First-principles data

CoS2O6F2 in P-3, sheet, 2 layers; r2SCAN meta-GGA; mh* (harmonic average over directions) 5.403 m₀; largest on-site spin moment 2.687 Bohr magnetons
Zn4Se3Te in I-42m; r2SCAN-L; mh* (harmonic average over directions) 0.262 m₀
monoclinic In6TeS2Se3 in Cm, monoclinic, 2D sheet, number of layers: 1; r2SCAN meta-GGA; mh* (harmonic average over directions) 0.315 m₀
monoclinic RbKGe2H6 in Pm, monoclinic; r2SCAN meta-GGA; mh* (harmonic average over directions) 1.127 m₀; GH 7.48 GPa; VRH-averaged elastic modulus E 18.66 GPa; ΔH_mix relative to KGeH3 (P21/m) and RbGeH3 (P21/m) 2.270 meV per atom; Voigt-Reuss-Hill Poisson ratio ν_VRH 0.247; polycrystalline longitudinal sound velocity 2.950 km/s